Calculated properties

- Y3Pd2Zn [P-3m1]: r2SCAN real permittivity ε′ at 633 nm -3.8, imaginary part of the relative permittivity at 633 nm 7.8
- Pr3Cu4Sn4 [Immm, No. 71]: r2SCAN mean ε2 over 800–2500 nm (interband only, no Drude term) 22
- YIn [Cmcm, No. 63]: r2SCAN reflectivity for light of wavelength 450 nm 35 %, reflectivity for light of wavelength 550 nm 44 %, reflectivity for light of wavelength 633 nm 44 %, reflectivity for light of wavelength 650 nm 46 %
- BiIrO4 [P2_1/c, No. 14]: r2SCAN N_6s(EF) of Bi in states/(eV·Bi atom) 0.090, N_6p(EF) of Bi in states/(eV·Bi atom) 0.064, N_5d(EF) of Ir in states/(eV·Ir atom) 1.21, N_2p(EF) of O in states/(eV·O atom) 0.30
- HgZn2PuO6 [P1]: r2SCAN computed band gap Eg 1.04 eV
- Y2NiPdO6 [C2/m]: r2SCAN+U electron effective mass 4.30 m_e
- Cs2MgCdBi2 [P-4m2, No. 115]: r2SCAN+rVV10 atomic volume 37.6 Å^3/atom
- Ca2YbCu2O4Br2 [I4/mmm, No. 139]: r2SCAN+rVV10 distance between the nearest copper and oxygen atoms 1.93 Å, distance between the nearest ytterbium and oxygen atoms 2.45 Å, distance between the nearest calcium and oxygen atoms 2.49 Å, distance between the nearest copper and bromine atoms 3.01 Å